Simulation summary

TiPdAlAs(100) slab [Pmn2_1, No. 31], 5.4 Å thick film by DFT (LDA) (remark: doubtful: it includes the strain energy of another functional's geometry) -> specific surface energy 1.48 J/m^2
Heusler MnCo2Si(110) slab, 7.8 Å thick film by DFT (LDA) -> specific surface energy 2.58 J/m^2
w-boron nitride(11-20) slab [P6_3mc, No. 186], 12.8 Å thick film by PET-MAD-S 1.6 (machine-learned potential) -> specific surface energy 2.35 J/m^2
NbAlN2(11-20) slab [P-3m1, No. 164], 7.2 Å thick film by DFT-r2SCAN (remark: doubtful: it includes the strain energy of another functional's geometry) -> specific surface energy 2.57 J/m^2
face-centered cubic gold(111) slab, 11.8 Å thick film by revPBE+D3(BJ) (remark: doubtful: it includes the strain energy of another functional's geometry) -> specific surface energy 1.82 J/m^2 [lab value: Au (Fm-3m): mean surface energy 1.4 J/m² (solid-vapor)]
ordered Zr0.5Ti0.5FeH(010) slab [Amm2, No. 38], 9.0 Å thick film by DFT-r2SCAN (remark: doubtful: it includes the strain energy of another functional's geometry) -> specific surface energy 1.48 J/m^2
ordered Mg0.4Hg0.2Zn0.4Te(11-20) slab [R3m, No. 160], 6.8 Å thick film by PET-OMat-S (machine-learned potential) -> specific surface energy 0.23 J/m^2
CoNiSi2(001) slab [P2_1, No. 4], 8.8 Å thick film by PW91 (remark: doubtful: it includes the strain energy of another functional's geometry) -> specific surface energy 1.28 J/m^2
CaCuP(11-20) slab [P6_3/mmc, No. 194], 8.0 Å thick film by PET-MAD-S 1.6 (machine-learned potential) -> specific surface energy 1.26 J/m^2
WMoGeSi3 [P4mm], (110) surface, 9.1 Å film by DFT-PBEsol -> specific surface energy 2.31 J/m^2
TiPtSi(001) slab [Pnma, No. 62], 3.7 Å thick film by DFT-PBE -> specific surface energy 2.04 J/m^2
rutile-type silicon(IV) oxide(100) slab, 8.4 Å thick film by DFT-PBEsol -> specific surface energy 1.34 J/m^2 [lab value: SiO2 (phase not stated): mean surface energy 0.287 J/m²]